Simulation summary

Task: estimate the r²SCAN result for NbCu5 in F-43m (under 6 GPa).
Answer: density of states within about 0.2 eV of the Fermi level 0.453 states/eV per atom

Q: What does HSE06 give for C54 TiSi2 in Fddd?
A: The density of states within about 0.2 eV of the Fermi level is 0.298 states/eV per atom.

Q: What does AM05 give for Sr2Ag in Pnnm (under 2 GPa)?
A: The density of states within about 0.2 eV of the Fermi level is 0.655 states/eV per atom.

Task: estimate the r²SCAN result for Nb3Au2 in I4/mmm (biaxially strained by +2.4% in the (001) plane, cell otherwise fixed).
Answer: density of states within about 0.2 eV of the Fermi level 0.662 states/eV per atom, energy relative to the unstrained cell 24.89 meV/atom and mean in-plane stress, positive in tension 8.801 GPa

Task: estimate the AM05 result for B2 CoGa in Pm-3m (+6.75% shear, axes [001] and [110]).
Answer: density of states within about 0.2 eV of the Fermi level 0.693 states/eV per atom, mean Fermi velocity 2.686 10⁵ m/s, energy relative to the unstrained cell 21.43 meV/atom and shear stress 8.868 GPa

Q: What does PBEsol give for Zr3SnO in Pm-3m?
A: The density of states within about 0.2 eV of the Fermi level is 1.407 states/eV per atom.

Task: estimate the AM05 result for PdCuZn2 in P4/mmm.
Answer: density of states within about 0.2 eV of the Fermi level 0.347 states/eV per atom and mean Fermi velocity 8.636 10⁵ m/s

Task: estimate the PBEsol result for MgSc2CSb in P4/mmm.
Answer: density of states within about 0.2 eV of the Fermi level 0.397 states/eV per atom, shear modulus (Hill average) 74.90 GPa, Young's modulus (Hill average) 179.2 GPa, elastic constant C11 215.8 GPa, elastic constant C12 43.59 GPa and elastic constant C13 45.17 GPa

Task: estimate the optPBE-vdW result for HfPdNi in I4mm.
Answer: density of states within about 0.2 eV of the Fermi level 0.700 states/eV per atom and mean Fermi velocity 3.664 10⁵ m/s

Task: estimate the TM result for BaAgGa3 in I-4m2.
Answer: density of states within about 0.2 eV of the Fermi level 0.441 states/eV per atom

Q: What does r²SCAN give for CaLaAu2 in Fm-3m?
A: The density of states within about 0.2 eV of the Fermi level is 0.672 states/eV per atom, the mean Fermi velocity is 5.728 10⁵ m/s, the Drude plasma energy (mean over directions) is 5.211 eV and the resistivity times mean free path, ρλ (mean over directions) is 11.51 10⁻¹⁶ Ω m².

Task: estimate the SOGGA result for BaCa2Zn2 in Cmmm.
Answer: density of states within about 0.2 eV of the Fermi level 0.963 states/eV per atom